{"formula": "CsGeF3", "sg": "R3c, No. 161", "xc": "PBEsol", "K0 [GPa]": 11}
{"formula": "Ta2TiGeSi5", "sg": "C2, No. 5", "xc": "PBEsol", "K0 [GPa]": 178}
{"formula": "SrLa2Au", "sg": "P4mm, No. 99", "xc": "PBEsol", "K0 [GPa]": 30}
{"formula": "MgZn5Se4Te2", "sg": "P31m, No. 157", "xc": "PBEsol", "K0 [GPa]": 56}
{"formula": "RbGaC2O6", "sg": "R-3", "xc": "HSE06", "K0 [GPa]": 61}
{"formula": "AgRhS2", "sg": "R-3m, No. 166", "xc": "MACE-MPA-0 (machine-learned potential)", "K0 [GPa]": 64}
{"formula": "Ti3Ni2Ga", "sg": "P4/mmm, No. 123", "xc": "HSE06", "K0 [GPa]": 147}
{"formula": "CaLaAgSeTe2", "sg": "Cmcm, No. 63", "xc": "PBEsol", "K0 [GPa]": 46}